Computed values

Compound & Space group & Case & Method & Remark & Result \\
\hline
HfZrO4 & Pc & Sc on Hf's site next to Y on Zr's site, polar orthorhombic phase, Hf and Zr in alternate (001) planes, charge -1, spin 1/2, about C1 symmetry, nucleus: O with 1 Sc at 2.12 Å, 1 Hf at 2.17 Å and 1 Y at 2.37 Å, with the most spin & PBEsol on HSE06 geometries & this charge is never the stable one & ¹⁷O hyperfine coupling (A$_{xx}$ + A$_{yy}$ + A$_{zz}$)/3 -23.9 MHz; uniaxial hyperfine constant b of the oxygen-17 nucleus (A∥ = a + 2b) -81.7 MHz; ¹⁷O quadrupole coupling constant -8.79 MHz; Voronoi atomic spin population ρ 0.550 electrons \\
adsorbate-free Cu(111) & - & Al atom (bonded to 3 H and N, and to 3 Cu of the surface) of intact adsorbed AlH3(NEtMe2), surface coverage 1.14 nm⁻² & PBEsol ΔSCF on r²SCAN+rVV10 geometries & its lab check passed, but had no case like this; its calibration, in a metal, may not carry over; at best metastable, as a reacted form is lower & Al 2p3/2 BE (vs. E$_{F}$, one-point calibration to experiment) 73.21 eV \\
the first transition state in the aqueous oxidation of the Ge-Ge bond of Ge(GeH3)2(OH)-GeH3 (a cluster model of germanium) by H2O2 with F⁻ & - & 3 further explicit waters, etchant at 1 mol/L, its parts already together, multistep oxidation; at this point: Ge-O forms and 2 H transfers & ωB97M-V/SMD//B3LYP-D4 & - & WBI of the Ge–Ge bond to the leaving group 0.96; IAO charge on the central Ge atom 0.44 e; intrinsic atomic orbital (IAO) charge of the departing germanium 0.28 e; Wiberg bond index of the forming Ge–O bond 0.12 \\
Ti$_{72}$Al$_{18}$N$_{10}$ in amorphous form & - & prepared by melt quenching, static atoms & r²SCAN + Kubo-Greenwood on PBEsol geometries & this method missed its lab check on glasses; one sample is partly crystalline; a learned potential made the glass & residual dc resistivity 201 μΩ cm \\
hafnium oxide & Pca2$_{1}$ & Re-on-Hf substitution & r2SCAN & - & QTAIM charge of the Re atom with the defect in the -5 charge state 0.40 e \\
an O vacancy with added 2 H near the interface of orthorhombic Hf0.5Zr0.5O2(100) on amorphous SiO2 & - & 0.6 Å into the amorphous SiO2 from interface 1 & HSE06 & one site in one model & total spin magnetic moment (q = +2) 0.00 Bohr magnetons \\
slab model of the orthorhombic Pca21 ZrO$_{2}$ (010) surface (free-standing, 6 cation layers) & - & polar axis: c, supercell: 2×1 (54 Å²), surfaces: bare, defects per supercell: 2 La_Zr + 1 V_O, dopant position: outermost cation layer & r²SCAN on r²SCAN+rVV10 geometries & the same calculation in r2SCAN+rVV10 missed its lab check; includes a lasting rearrangement of the host; the doped film is only metastable with the dopants in the middle & ΔE$_{seg}$ referenced to the film's central layers (negative if exothermic) -0.575 eV per La \\
gas-phase silylation Ni(Me-amd)2 + Si2H6 → Ni(Me-amd)(SiH3) + SiH3N(C(CH3)(NCH3))(CH3) & - & Me-amd: N,N'-dimethylacetamidinate & ωB97X-D3(BJ) & - & change in entropy from reactants to products at 298 K and 1 bar 48.4 J/(mol K); vibrational zero-point term in Δ$_{r}$H 1.9 kJ/mol \\
hydroxylated α-cristobalite SiO$_{2}$(101) with 4.9 single silanols per nm² & - & reaction O-H* + Ni(dmamp)2 → O-Ni(dmamp)* + Hdmamp (first ligand exchange; dmamp = 1-dimethylamino-2-methyl-2-propoxo), surface supercell of 1.63 nm² & RPBE//r²SCAN+rVV10 & not checked against measurements & adsorption energy of the reactant before it reacts (negative values mean binding) -0.17 eV; energy of the separated products relative to the separated reactants 0.35 eV; ΔE$_{rxn}$ from the separated reactants to the adsorbed products, prior to desorption 0.81 eV; E$_{des}$ (product) -0.46 eV \\
an O vacancy in amorphous In-Sn-Zn oxide (In:Sn:Zn = 3:1:2) & - & mean over sites & HSE06 + transition-state theory with r²SCAN prefactors & a learned potential made the glass; not checked against measurements; leaves out hops that are too fast for the theory, which lowers the mean & log10(rate/s⁻¹) at T = 250 °C, vacancy migration by the lowest-barrier single hop, charge +2 6.6; log10(rate/s⁻¹) at T = 400 °C, vacancy migration by the lowest-barrier single hop, charge +2 8.1 \\
InAs (110) surface, otherwise clean & - & reaction PH2* + H* → PH* + H2(g) (elimination from an adsorbed fragment; the group's H leaves with the other site's H, and its P atom bonds to that site) at two bonded surface atoms (In-PH2 and As-H), surface supercell of 1.57 nm² & rev-vdW-DF2//r²SCAN+rVV10 & not checked against measurements; the surface rearranged as it relaxed & energy change of reaction, final state = separated products 0.64 eV; reaction energy ΔE before by-product desorption, products adsorbed 0.58 eV; E$_{des}$ (product) 0.06 eV \\
aluminum nitride & - & N self-interstitial next to a B-on-Al substitution, charge 0, spin 1/2, about Cs symmetry, nucleus: Al with 5 N at 1.86 to 2.28 Å, 2.28 Å from the atom with the most spin, mean of 2 alike & HSE06 & the isotropic part lacks core polarization & isotropic ²⁷Al HFCC 20.7 MHz; ²⁷Al anisotropic hyperfine constant b (A∥ = a + 2b) 2.87 MHz \\
alpha-Al2O3 & R-3c & Hf on Al's site next to La on Al's site, charge +2, spin 1/2, about C1 symmetry, nucleus: Al with 6 O at 1.77 to 2.23 Å, 2.23 Å from the atom with the most spin & HSE06 & the isotropic part lacks core polarization & aluminum-27 A-tensor principal value closest to zero -19.2 MHz; intermediate-magnitude principal value of the ²⁷Al hyperfine tensor -20.0 MHz; ²⁷Al principal hyperfine constant A$_{ii}$ (largest in magnitude) -20.6 MHz \\
amorphous In-Ga-Zn oxide (In:Ga:Zn = 10:1:1) & - & 60 In atoms, defect-free, quenched sample 6 & HSE06 on r²SCAN geometries & such values missed their lab check, which had only other elements; a learned potential made the glass & mean absolute C_Q(¹¹⁵In) (all sites) 222 MHz; mean absolute ¹¹⁵In C_Q of the 25 InO5 sites 225 MHz; mean absolute ¹¹⁵In C_Q of the 32 InO6 sites 217 MHz \\
the reaction MoO2(acac)2* + O* → MoO2(CH3C(O)CC(CH3)O)(acac)* + OH* on Mo(110) precovered with 4.6 O per nm² & - & 1.75 nm² cell, acac: acetylacetonate & harmonic transition-state theory on optB88-vdW//rev-vdW-DF2 & the same calculation in rev-vdW-DF2 missed its lab check on clean surfaces' barriers; may be too fast, as any rise to the separated fragments isn't counted & 200 °C forward rate constant per site at unit coverages, log10(k/s⁻¹) -0.1; 300 °C forward rate constant per site at unit coverages, log10(k/s⁻¹) 2.3; 400 °C forward rate constant per site at unit coverages, log10(k/s⁻¹) 3.9 \\
(2×2) phase of fcc-site O on Pt(111) at 1/4 ML coverage & - & surface O atom (bonded to H and Pt; 0.9 Å above the adsorbate-free surface's top heavy atom) beside the adsorbed product of the step Pt(MeCp)Me3 → C9H15Pt* + H* (Pt(MeCp)Me3 dissociates at a C-H bond of the ring's methyl), surface coverage 0.94 nm⁻² & PBEsol ΔSCF on r²SCAN+rVV10 geometries & its lab check passed, but had no case like this; the program warned about the relaxation's electronic state; the product may have lower forms & O 1s BE (vs. E$_{F}$, one-point calibration to experiment) 529.71 eV \\